{"compound": "CdPb2CuO4", "space_group": "Pmm2", "system": "at 6 GPa", "method": "r2SCAN+rVV10", "density of states within about 0.2 eV of the Fermi energy [states/eV per atom]": 0.047, "spin polarization ratio near the Fermi energy [%]": 46.68, "maximum site-projected spin moment [μ_B]": 0.552}
{"compound": "PbSn", "space_group": "R3̄m, rhombohedral", "method": "r2SCAN", "density of states within about 0.2 eV of the Fermi energy [states/eV per atom]": 0.501, "average electron speed at the Fermi level [10⁵ m/s]": 13.62}
{"compound": "NiGeS₂", "space_group": "P3̄m1, trigonal", "method": "RPBE", "density of states within about 0.2 eV of the Fermi energy [states/eV per atom]": 0.626, "average electron speed at the Fermi level [10⁵ m/s]": 4.567}
{"compound": "C15 Laves phase BaPt₂", "method": "r2SCAN", "density of states within about 0.2 eV of the Fermi energy [states/eV per atom]": 0.469, "G_VRH [GPa]": 40.53, "Hill Young's modulus E_H [GPa]": 108.6, "elastic constant C11 [GPa]": 160.7, "elastic constant C12 [GPa]": 88.66, "elastic constant C44 [GPa]": 43.86}
{"compound": "PdPtPI", "space_group": "P3m1, trigonal", "method": "LAK", "density of states within about 0.2 eV of the Fermi energy [states/eV per atom]": 0.785}
{"compound": "SrZn₂Ge₂", "space_group": "I4/mmm, tetragonal", "system": "under 1 GPa", "method": "r2SCAN", "density of states within about 0.2 eV of the Fermi energy [states/eV per atom]": 0.175}
{"compound": "InGa₃N₃As", "space_group": "P3m1, trigonal", "system": "ε_[0001] = +2.4%, uniaxial", "method": "PBE", "density of states within about 0.2 eV of the Fermi energy [states/eV per atom]": 0.112}
{"compound": "hcp Ag", "space_group": "P63/mmc", "system": "-0.75% biaxial strain in the (0001) plane", "method": "PBE", "density of states within about 0.2 eV of the Fermi energy [states/eV per atom]": 0.289, "average electron speed at the Fermi level [10⁵ m/s]": 13.31, "ΔE vs. the undeformed cell [meV atom⁻¹]": 1.083, "mean in-plane stress σ_∥ (positive = tensile) [GPa]": -1.230}
{"compound": "RuMnPtNi", "space_group": "Pmmm", "method": "PBEsol", "density of states within about 0.2 eV of the Fermi energy [states/eV per atom]": 1.094, "average electron speed at the Fermi level [10⁵ m/s]": 3.073, "spin polarization ratio near the Fermi energy [%]": 33.32, "maximum site-projected spin moment [μ_B]": 2.769}
{"compound": "beta-Ta₂N", "method": "AM05", "density of states within about 0.2 eV of the Fermi energy [states/eV per atom]": 0.357}
{"compound": "CsCl-type RuSi", "space_group": "Pm3̄m, cubic", "method": "AM05", "density of states within about 0.2 eV of the Fermi energy [states/eV per atom]": 0.126}
{"compound": "diamond cubic Sn", "system": "ε_[001] = +0.8%, uniaxial", "method": "PBEsol", "density of states within about 0.2 eV of the Fermi energy [states/eV per atom]": 0.067, "ΔE vs. the undeformed cell [meV atom⁻¹]": 0.233, "longitudinal stress in uniaxial tension (+) or compression (−) [GPa]": 0.321}
{"compound": "NbMoS₃", "space_group": "P2₁/m, monoclinic", "method": "rSCAN", "density of states within about 0.2 eV of the Fermi energy [states/eV per atom]": 0.328}
{"compound": "Ba₂MnNiO₆", "space_group": "P4/mmm, tetragonal", "system": "ε_[110] = +0.5%, uniaxial", "method": "PBE", "density of states within about 0.2 eV of the Fermi energy [states/eV per atom]": 0.949, "spin polarization ratio near the Fermi energy [%]": 1.60, "maximum site-projected spin moment [μ_B]": 2.392, "ΔE vs. the undeformed cell [meV atom⁻¹]": 0.187, "longitudinal stress in uniaxial tension (+) or compression (−) [GPa]": 0.933}
{"compound": "WVS₃Te", "space_group": "P3m1, trigonal", "system": "cell parameters taken from WMoS₃Te", "method": "LDA", "density of states within about 0.2 eV of the Fermi energy [states/eV per atom]": 0.586, "maximum site-projected spin moment [μ_B]": 0.047}
{"compound": "Ru2CoNi", "space_group": "P4/mmm", "method": "rSCAN", "density of states within about 0.2 eV of the Fermi energy [states/eV per atom]": 0.914, "spin polarization ratio near the Fermi energy [%]": 7.01, "maximum site-projected spin moment [μ_B]": 2.040}
{"compound": "SnZrSe4", "system": "sheet", "method": "PBEsol", "density of states within about 0.2 eV of the Fermi energy [states/eV per atom]": 0.203}
{"compound": "MnP-type PdSi", "system": "(001)-plane biaxial strain: +0.75%", "method": "rev-vdW-DF2", "density of states within about 0.2 eV of the Fermi energy [states/eV per atom]": 0.287}
{"compound": "FeCoPt₂", "space_group": "F4̄3m, cubic", "method": "r2SCAN", "density of states within about 0.2 eV of the Fermi energy [states/eV per atom]": 0.790, "average electron speed at the Fermi level [10⁵ m/s]": 3.766, "spin polarization ratio near the Fermi energy [%]": -58.69, "maximum site-projected spin moment [μ_B]": 3.292}
{"compound": "MoN", "space_group": "P6₃/mmc, hexagonal", "method": "WC", "density of states within about 0.2 eV of the Fermi energy [states/eV per atom]": 0.395}
{"compound": "Tl", "space_group": "Im-3m", "method": "LDA", "density of states within about 0.2 eV of the Fermi energy [states/eV per atom]": 0.427, "average electron speed at the Fermi level [10⁵ m/s]": 13.40, "Drude ħω_p (rms average over x, y and z) [eV]": 8.991, "(ρλ)_avg over directions [10⁻¹⁶ Ω m²]": 8.847, "ΔE vs. HCP [meV atom⁻¹]": 1.60}
{"compound": "ZrRuC", "space_group": "P6̄2m, hexagonal", "system": "(112̄0)-plane biaxial strain: +1.2%", "method": "BLYP", "density of states within about 0.2 eV of the Fermi energy [states/eV per atom]": 0.492, "ΔE vs. the undeformed cell [meV atom⁻¹]": 4.408, "mean in-plane stress σ_∥ (positive = tensile) [GPa]": 4.319}
{"compound": "NbMn", "space_group": "Cmmm", "method": "r2SCAN", "density of states within about 0.2 eV of the Fermi energy [states/eV per atom]": 1.066, "average electron speed at the Fermi level [10⁵ m/s]": 4.607, "spin polarization ratio near the Fermi energy [%]": -12.37, "maximum site-projected spin moment [μ_B]": 2.624}
{"compound": "Mn₂BiBr", "space_group": "R3m, rhombohedral", "method": "PBEsol", "density of states within about 0.2 eV of the Fermi energy [states/eV per atom]": 0.727, "average electron speed at the Fermi level [10⁵ m/s]": 2.636, "spin polarization ratio near the Fermi energy [%]": -19.15, "maximum site-projected spin moment [μ_B]": 2.958}